orthorhombic Y$_2$TiO$_5$ in #62 by r2SCAN meta-GGA → bulk modulus K 148 GPa
Pd3Pt2 in I4/mmm by r2SCAN meta-GGA → formation energy from the elements -0.02 eV/atom
Sr$_3$Ni$_4$Ge$_4$ in #217 by r2SCAN meta-GGA → EFG V$_{zz}$ (Sr) -13.5 ×10²¹ V/m², strontium electric field gradient (EFG) asymmetry parameter 0.00, magnitude of the Sr quadrupole coupling constant 99.7 MHz, highest-frequency Sr NQR line 16.6 MHz, EFG V$_{zz}$ (Ni) 0.12 ×10²¹ V/m², nickel electric field gradient (EFG) asymmetry parameter 0.00
CsFeF3 in Cmmm by HSE06 hybrid DFT → calculated bandgap energy 4.18 eV
SrAgAl$_4$ in #63 by r2SCAN meta-GGA → unscreened Drude ħω_p 4.45 eV, minimum unscreened plasma energy over polarizations 3.52 eV, lowest plasmon energy ħω_pl 13.19 eV, plasmonic figure of merit −ε′/ε″ at 633 nm 0.42, fraction of incident sunlight absorbed by an opaque specimen 32 %, daylight transmittance of a 10 nm film 15 %
PbNp$_2$Br$_8$ in #12 by r²SCAN+rVV10 → energy above hull (E$_{hull}$) 43 meV/atom, cohesive energy per atom 3.92 eV/atom, density 6.24 g/cm³, heat of formation with spin-orbit effects included -1.593 eV/atom
TiPdAg in P4/nmm by r2SCAN meta-GGA → shear modulus 38.1 GPa, Young's modulus (Y) 104 GPa, Poisson's coefficient ν 0.37, density 8.93 g/cm³, bulk modulus 129 GPa, universal anisotropy index A^U 5.1
steedeite (NaMn$_2$H$_2$Si$_3$BO$_{11}$) by r²SCAN+U → elastic constant C$_{11}$ 218 GPa, elastic constant C$_{12}$ 53.4 GPa, elastic constant C$_{13}$ 46.7 GPa, elastic constant C$_{22}$ 134 GPa, elastic constant C$_{23}$ 49.5 GPa, elastic constant C$_{33}$ 138 GPa
Pd$_2$ZrAl in #166 by r2SCAN meta-GGA → magnitude of the Zr quadrupole coupling constant 17.4 MHz, highest-frequency Zr NQR line 5.21 MHz, EFG V$_{zz}$ (Al) 1.80 ×10²¹ V/m², aluminum electric field gradient (EFG) asymmetry parameter 0.00, magnitude of the Al quadrupole coupling constant 6.37 MHz, highest-frequency Al NQR line 1.91 MHz
NpVF$_6$ in #225 by r²SCAN+U → energy above hull (E$_{hull}$) 137 meV/atom, density 4.38 g/cm³
SrZrSb$_2$ in #166 by r²SCAN+rVV10 → average imaginary part of the interband relative permittivity (800–2500 nm) 17
RbTlHgCl$_6$ in #149 by r2SCAN meta-GGA → bandgap (r2SCAN, SOC not included) 2.48 eV
LaRuPd$_2$Al$_4$ in #166 by r2SCAN meta-GGA → shear modulus 61.6 GPa, Young's modulus (Y) 154 GPa, Poisson's coefficient ν 0.25, density 6.51 g/cm³, bulk modulus 101 GPa, universal anisotropy index A^U 0.67
Li$_3$LaY$_2$Te$_6$ in #12 by HSE06 hybrid DFT → calculated bandgap energy 1.58 eV
TaPd$_3$Zn$_2$ in #123 by r2SCAN meta-GGA → average volume per atom 14.6 Å³ per atom
C$_{18}$H$_{14}$ClNO$_3$ in #4 by r²SCAN+rVV10 → mean Bader charge on carbon atoms 0.23 e, mean Bader charge on hydrogen atoms 0.07 e, mean Bader charge on oxygen atoms -1.19 e, mean Bader charge on nitrogen atoms -1.32 e, mean Bader charge on chlorine atoms -0.23 e
VCuZn$_6$ in #123 by r2SCAN meta-GGA → average volume per atom 13.7 Å³ per atom
Ba3Sb2F in Cmcm by r²SCAN+rVV10 → free-carrier plasma frequency 2.30 eV, rms Fermi velocity ⟨v_F²⟩^(1/2) 4.89 ×10⁵ m/s, bulk resistivity × electron mean free path 52.0 ×10⁻¹⁶ Ω m², smallest principal plasma frequency 0.09 eV, maximum Drude plasma frequency 3.19 eV, ρ$_{0λ}$ along the best axis 33.3 ×10⁻¹⁶ Ω m²
Ag$_2$FeI$_4$ in #121 by r²SCAN+U+rVV10 → θ$_{CW}$ -8.3 K
Pd$_4$Cu$_3$ in #12 by r2SCAN meta-GGA → formation energy from the elements -0.02 eV/atom
CaCu2F9 in P321 by r2SCAN meta-GGA → energy separation to the next valence band of the same spin 0.05 eV
CdMnO2Cl in P21/m by r²SCAN+U → formation energy from the elements -1.62 eV/atom
NaSmCoWO$_6$ in #4 by r²SCAN+U → elastic constant C$_{46}$ -0.5 GPa
Pb$_2$Cu$_3$O$_2$(NO$_3$)$_2$(SeO$_3$)$_2$ in #36 by r²SCAN+rVV10 → bulk modulus K 47 GPa
CoFeO(PO4) in Pnma by r²SCAN+U → Co 3d orbital occupancy per atom 7.2, DOS-weighted average of E − E$_{VBM}$ over occupied Co 3d states -2.40 eV, Fe 3d orbital occupancy per atom 5.6, DOS-weighted average of E − E$_{VBM}$ over occupied Fe 3d states -5.90 eV, P 3p orbital occupancy per atom 1.0, DOS-weighted average of E − E$_{VBM}$ over occupied P 3p states -6.11 eV
TiV$_3$C$_2$As$_2$ in #156 by r2SCAN meta-GGA → optical dielectric constant (real part, 633 nm) -1.5, absorptive part ε$_2$ of the complex permittivity for 633 nm light 21
Y$_6$SnSb$_2$Te$_3$ in #12 by r²SCAN+rVV10 → NN Y–Sn separation 3.01 Å, NN Y–Sb separation 3.04 Å, NN Y–Te separation 3.13 Å
LaGa5 in I4/mmm by r2SCAN meta-GGA → wavelength of the reflectance dip 520 nm, dip reflectance 59 %
SrCe(PO4)2 in C2/m by r²SCAN + spin-orbit coupling → VB spin splitting 0.00 meV, VB spin-splitting coefficient α 0.00 eV Å, conduction band spin-splitting energy 0.00 meV, conduction band spin splitting parameter α$_c$ 0.00 eV Å
La3Mo2O10 in P1 by r²SCAN+U → elastic constant C$_{45}$ -4.9 GPa, elastic constant C$_{46}$ -4.4 GPa, elastic constant C$_{56}$ 2.3 GPa
LaMgZn2 in P63/mmc by r2SCAN meta-GGA → partial DOS of La 5d states at E$_F$ per eV and La atom 0.76, partial DOS of La 4f states at E$_F$ per eV and La atom 0.093, partial DOS of Zn 3d states at E$_F$ per eV and Zn atom 0.007
BaCu2Au3 in P6/mmm by r2SCAN meta-GGA (remark: metallic, and in good metals electrons carry most of the heat) → B/G 4.37, longitudinal wave velocity 3.14 km s⁻¹, shear sound velocity 1.32 km s⁻¹, average sound speed v$_{avg}$ 1.49 km s⁻¹, θ$_D$ 163 K, theoretical minimum κ$_L$ 0.44 W/(m K)